formula, symmetry, functional, r²SCAN-calculated μ_0M_s [T]
Fe-Ir compound FeIr, "Pm-3m, #221", r2SCAN, 0.00
iron monoboride, "Cmcm, #63", r2SCAN, 1.39
YFeOs, Pnma, r2SCAN, 0.00
Mn-Au compound MnAu, "P4/mmm, #123", r2SCAN, 0.00
Hf3ZrCrFeAl6, "P3m1, #156", r2SCAN, 0.05
Co4Pt3Sb, R-3m, r2SCAN, 0.02
MnGaPo2, "P21/m, #11", r2SCAN, 0.00
WFe3C, P4/mmm, r2SCAN, 0.00